Q: What does GGA-PBEsol give for a single Os adatom on W(110) (remark: the same calculation in r2SCAN+rVV10 missed its lab check on barriers)?
A: The hopping diffusion barrier in the easiest direction is 1.038 eV.

Task: estimate the GGA-PBEsol result for Ag migration by the interstitial mechanism in cubic Y2O3 [Ia-3] (path: the lowest for long-range travel, charge +1) (remark: not checked against measurements).
Answer: migration barrier 0.50 eV

Task: estimate the r²SCAN result for Ag_Cu at the θ-CuAl2(001)/TiN(001) CSL interface with Al termination of the θ-CuAl2 (one solute atom per 0.72 nm², matched at 1:4 surface cells, rotated by 0°, TiN strained by 0.3% and 0.3%) (remark: not checked against measurements; an idealized interface, with no sites tried inside the TiN).
Answer: segregation energy from a substitutional site in bulk CuAl2 (negative if bound) (most stable site) -0.25 eV

Task: estimate the rev-vdW-DF2 result for the band of the Mo-F stretch of F bonded to Mo and Rh (the higher in wavenumber of 2 such; one mode per cell) at the reacting site after the step MoF6 → MoF5* + F* on pristine Rh(111) slab (1.0 nm² cell) (remark: the product may have lower forms).
Answer: mean length of the stretching bonds 1.946 Å

Q: What does PBEsol on HSE06 geometries give for an O vacancy with added 2 H (charge +4; 5.2 Å into the amorphous In2O3 from the interface; nearest its centre are O at 1.7 Å, In at 1.8 Å and O at 1.9 Å) in a stack of amorphous HfO2 film on amorphous In2O3 (remark: atoms' shifts narrowly missed their lab check; one small model of the interface; includes a wider rearrangement of the stack; an unsure alignment; the passivant doesn't stay bonded at the defect)?
A: The initial-state O 1s binding-energy shift caused by the defect (one atom 2.6 Å from the defect's centre) is -0.09 eV, the initial-state O 1s binding-energy shift caused by the defect (one atom 3.2 Å from the defect's centre) is 0.06 eV, the initial-state O 1s binding-energy shift caused by the defect (one atom 3.5 Å from the defect's centre) is -0.08 eV, the initial-state In 3d binding-energy shift caused by the defect (one atom 3.5 Å from the defect's centre) is 0.60 eV, the initial-state O 1s binding-energy shift caused by the defect (one atom 3.6 Å from the defect's centre) is 1.33 eV and the initial-state In 3d binding-energy shift caused by the defect (one atom 3.9 Å from the defect's centre, the lower in value of 2 sorts there) is 0.14 eV.

Task: estimate the r2SCAN+rVV10 result for the reaction O-H* + AlCl3 → O-AlCl2* + HCl (first ligand exchange) on hydroxylated α-Al2O3(0001), with 5.1 terminal OH and 5.1 bridging OH per nm² (1.37 nm² cell).
Answer: highest occupied level of the slab (before the step, relative to vacuum) -7.48 eV, lowest unoccupied level of the slab (before the step, relative to vacuum) -1.76 eV, highest occupied level of the slab (after the step, with any gaseous product gone, relative to vacuum) -7.49 eV and lowest unoccupied level of the slab (after the step, with any gaseous product gone, relative to vacuum) -2.12 eV

Task: estimate the HSE06 ΔSCF on r2SCAN+rVV10 geometries result for a C atom (bonded to 3 H and C; one of 2 alike) of intact adsorbed AlMe2(OiPr) on bare α-quartz SiO2(0001), closed by siloxane bridges (coverage 0.70 per nm²) (remark: its lab check passed, but had no case like this).
Answer: core-level C 1s binding energy (from the vacuum level of the adsorbate-free surface, calibrated to one measured line) 290.59 eV

Q: What does HSE06-D3(BJ)//r2SCAN+rVV10 give for a neutral O atom on C's site in H-capped 4H-SiC(11-20) (1.07 nm² cell) (remark: its electronic state is in doubt; its k-points omit Γ, so the gap may be too wide)?
A: The computed gap of the thin slab with its surface states (with O in the top atomic layer, without that site's H) is 0.47 eV, the highest occupied level of the slab (with O in the top atomic layer, without that site's H, relative to vacuum) is -2.23 eV and the lowest unoccupied level of the slab (with O in the top atomic layer, without that site's H, relative to vacuum) is -1.76 eV.

Q: What does GGA-PBEsol give for Ta on Ag's site at the 1/2⟨110⟩ edge dislocation in Ag [Fm-3m] (Burgers vector 1/2⟨110⟩, line along ⟨112⟩, glide plane (111), one defect per 9.9 Å of line)?
A: The distance from Ta to its nearest atom (at the core) is 2.79 Å, the Löwdin charge of Ta (at the core) is -0.33 e, the distance of its best site from the core's centre is 6.3 Å and the excess Voronoi volume of its best site in the clean core is -1.3 %.

Q: What does r²SCAN give for an O atom (bonded to 1 In, 2 Ga and 1 Zn; 2.63 Å from the defect) at an O vacancy (charge 0; the missing O was bonded to 1 In, 1 Ga and 2 Zn; nearest metals In at 1.5 Å, Zn at 1.8 Å, Ga at 2.0 Å, Zn at 2.5 Å and Ga at 3.6 Å) in a-InGaZnO (In:Ga:Zn = 1:3:2) (remark: not checked against measurements; a learned potential made the glass; with the core hole its sign may differ)?
A: The initial-state O 1s binding-energy shift (relative to its element's mean in the defect-free film) is -0.35 eV and the initial-state O 1s binding-energy shift (relative to the same atom without the defect) is 0.12 eV.

Task: estimate the r2SCAN+rVV10//rev-vdW-DF2 result for Si2H6 on Cl/Ir(111) at an Cl precoverage of 7.8 atoms/nm² (1.03 nm² cell) (remark: the same calculation in rev-vdW-DF2 missed its lab check on clean surfaces; the layer rearranges into a higher form than its reference, and a lower one may exist; a pose with a barely broken bond is lower; an adsorbed state may be short-lived; it may split as it lands; the search may have missed a lower arrangement of the layer).
Answer: adsorption energy (negative if bound) -0.82 eV

Task: estimate the RPBE//r2SCAN+rVV10 result for the etch step (*Ge)(*GeH)GeF2 + H2O(g) → (*GeH)GeF2(OH) + *GeH (H2O breaking the Ge-Ge back bond; once the site has reacted with 1 HF) on Ge(110), with one H on each top Ge atom (1.36 nm² cell) (remark: not checked against measurements).
Answer: adsorption energy before reaction (negative if bound) 0.06 eV and reaction energy (from the separated reactants to the product) -0.21 eV

Task: estimate the r²SCAN result for Co_Si at the coherent C54-TiSi2(001)/O-terminated SiO2(0001) (α-quartz) interface (substituting for Si 0.4 Å from the interface plane, towards the SiO2, one solute atom per 0.59 nm², matched at 1:1 surface cells, rotated by 0.1°, SiO2 strained by -2.9% and -3.4%, with a the shortest axis and c the longest) (remark: not checked against measurements; an idealized interface, with no sites tried inside the SiO2).
Answer: segregation energy from a substitutional site in bulk TiSi2 (negative if bound) -1.43 eV

Task: estimate the LDA result for anatase-type TiO2 containing 1 interstitial H and 1 Ti-site Ga for every 16 formula units (lowest arrangement found, stress-free, space group P1, the ideal anatase cell's axes a ≤ b) (remark: the same calculation in r2SCAN+rVV10 missed its lab check).
Answer: soft-mode share of the ionic permittivity along c 0.48

Task: estimate the HSE06-D3(BJ)//r2SCAN+rVV10 result for the ligand transfer F* + HBr → Br* + HF, which hands Br to a top Al atom (originally bonded to 4 F and 2 O) on glassy AlOF (1.39 nm² cell) (remark: not checked against measurements; one site of one small amorphous model; the starting site has a lower form).
Answer: adsorption energy before reaction (negative if bound) -0.61 eV, reaction energy (from the separated reactants to the separated products) 0.17 eV, reaction energy (from the separated reactants to the adsorbed products, before desorption) 0.12 eV and desorption energy of the gaseous product 0.05 eV

Task: estimate the r²SCAN result for the recoil ejection of AlCl2 from the surface of initially clean Al(100) with 6.3 Cl atoms added per nm² (kick along the outward normal to the group AlCl2 as a whole, which has 2 Al-Cl bonds to the surface and whose Al lies 1.81 Å below the highest atom, 1.27 nm² cell at 0 K).
Answer: mean length of its Al-Cl bonds to the surface (before the kick) 2.23 Å, mean Al-Cl bond length within the group (before the kick) 2.09 Å, total Bader charge of the group (before the kick) 0.79 e, Bader charge of the kicked Al (before the kick) 2.37 e and mean Bader charge of the Cl bonded to it (before the kick) -0.86 e